Computed values

amorphous Al2O3 film surface with an areal OH density of 7.2/nm², Mo(CO)6 adsorbed on a full inhibitor layer of (dimethylamino)dimethyl(octyl)silane (bound by SiMe2(nOct)(NMe2) + H* → SiC10H23* + C2H7N; 2.7 per nm²), A = 1.11 nm² per cell
functional: transition-state theory on optB88-vdW//r2SCAN+rVV10
remark: not checked against measurements; one patch of a glass that a learned potential made; the slab has a lower form; with estimated vibrations
Arrhenius activation energy of molecular desorption at 250 °C: 0.94 eV
log10 of the rate coefficient for molecular desorption in s⁻¹ at 150 °C: 5.2
log10 of the rate coefficient for molecular desorption in s⁻¹ at 250 °C: 7.3
log10 of the rate coefficient for molecular desorption in s⁻¹ at 350 °C: 8.8